Computed values

Li3Ag (space group Fm-3m) by PBEsol (remark: doubtful: the cell and its end members may not have kept one structure) → energy of mixing from Li and Ag in the Im-3m structure -132.4 meV/atom
cubic LiAg3 (space group Fm-3m) by WC (remark: doubtful: it includes the strain energy of another functional's geometry) → energy of mixing from Li and Ag in the Im-3m structure -141.8 meV/atom